{"compound": "first transition state in the aqueous cleavage of the Si-C bond of Si(OH)3-CF3 (a cluster model of a low-k film, as made or after a plasma) by F⁻", "system": "3 further explicit waters, etchant at 1 mol/L, associative path; at this point: Si-F forms", "method": "B3LYP-D4/C-PCM", "Si-C distance (bond to the leaving group) [Å]": 1.953, "magnitude of the imaginary frequency [cm-1]": 164, "Si-F distance (forming bond) [Å]": 2.301, "angle between the forming bond and the bond to the leaving group [degrees]": 180}
{"compound": "homogeneous gas-phase protolytic reaction between Si(CH3)3(OCH3) and CH3OH producing Si(CH3)2(OCH3)2 and CH4", "method": "ωB97X-D3(BJ)", "Si-C distance (reacting bond in the first reactant) [Å]": 1.87, "Si-C Mayer bond order (reacting bond in the first reactant)": 1.12, "Hirshfeld charge on the Si in the first reactant [e]": 0.43, "H-O distance (reacting bond in the second reactant) [Å]": 0.96, "H-O Mayer bond order (reacting bond in the second reactant)": 0.98}
{"compound": "first intermediate in the aqueous cleavage of the Si-C bond of SiF3-CH2SiH3 (a cluster model of SiC or SiCO) by NH2O⁻", "system": "3 further explicit waters, etchant at 1 mol/L, associative path; at this point: adduct", "method": "B3LYP-D4/C-PCM", "Si-C distance (bond to the leaving group) [Å]": 1.868, "Si-O distance (new bond) [Å]": 1.696, "angle between the new bond and the bond to the leaving group [degrees]": 123}
{"compound": "product complex of the gas-phase ligand exchange Mo(CH2CHCH2)Cp(CO)2 + SiH2Cl2 → MoHCp(CO)2 + SiHCl2CH2CHCH2", "system": "calculated as a singlet", "method": "ωB97X-D3(BJ)", "Si-C distance (bond that the reaction forms) [Å]": 1.87, "Si-C Mayer bond order (bond that the reaction forms)": 1.10}
{"compound": "first transition state in the aqueous cleavage of the Si-C bond of SiF3-CH2CH2SiH3 (a cluster model of SiC or SiCO) by HF2⁻", "system": "3 further explicit waters, etchant at 1 mol/L, associative path; at this point: Si-F forms", "method": "B3LYP-D4/C-PCM", "Si-C distance (bond to the leaving group) [Å]": 1.845, "magnitude of the imaginary frequency [cm-1]": 125, "Si-F distance (forming bond) [Å]": 2.311, "angle between the forming bond and the bond to the leaving group [degrees]": 84}
{"compound": "gas-phase insertion pathway from Si(CH3)4 + SiHCl to CH3SiHClSi(CH3)2CH3", "method": "ωB97X-D3(BJ)", "Si-C distance (broken bond, in the product) [Å]": 3.53, "Si-C Mayer bond order (broken bond, in the product)": 0.00, "Si-Si distance (new bond in the product) [Å]": 2.33, "Si-Si Mayer bond order (new bond in the product)": 0.90, "Si-C distance (new bond in the product) [Å]": 1.87, "Si-C Mayer bond order (new bond in the product)": 1.13}
{"compound": "intermediate in the aqueous cleavage of the Si-C bond of SiF3-C2H5 (a cluster model of a low-k film, as made or after a plasma) by water", "system": "3 further explicit waters, in pure water, associative path; at this point: adduct", "method": "B3LYP-D4/C-PCM", "Si-C distance (bond to the leaving group) [Å]": 1.863, "Si-O distance (new bond) [Å]": 1.930, "angle between the new bond and the bond to the leaving group [degrees]": 94}
{"compound": "SiH2ClCH3 + H2 → SiH3Cl + CH4 protolysis transition state in the gas phase", "system": "along the singlet reaction coordinate", "method": "ωB97X-D3(BJ)", "Si-C distance (breaking bond) [Å]": 2.14, "Si-C Mayer bond order (breaking bond)": 0.59, "H-H distance (breaking bond) [Å]": 1.20, "H-H Mayer bond order (breaking bond)": 0.29, "Si-H distance (forming bond) [Å]": 1.66, "Si-H Mayer bond order (forming bond)": 0.57}
{"compound": "intermediate in the aqueous cleavage of the Si-C bond of Si(OH)2F-CH3 (a cluster model of a low-k organosilicate) by water (helped by ethylenediamine)", "system": "3 further explicit waters, etchant at 1 mol/L, associative path; at this point: adduct", "method": "B3LYP-D4/C-PCM", "Si-C distance (bond to the leaving group) [Å]": 1.881}
{"compound": "gas-phase proton-transfer ligand exchange between SiH2(CH3)(N(CH3)2) and H2 forming SiH3N(CH3)2 + CH4", "method": "ωB97X-D3(BJ)", "Si-C distance (reacting bond in the first reactant) [Å]": 1.87, "Si-C Mayer bond order (reacting bond in the first reactant)": 1.10, "Hirshfeld charge on the Si in the first reactant [e]": 0.36, "H-H distance (reacting bond in the second reactant) [Å]": 0.76, "H-H Mayer bond order (reacting bond in the second reactant)": 1.00}
{"compound": "the intermediate in the aqueous oxidation of the Si-C bond of Si(OH)2F-CH2SiH3 (a cluster model of SiC or SiCO) by H2SO5", "system": "3 further explicit waters, etchant at 1 mol/L, its parts already together, multistep oxidation; at this point: adduct", "method": "B3LYP-D4/C-PCM", "Si-C distance (bond to the leaving group) [Å]": 1.872}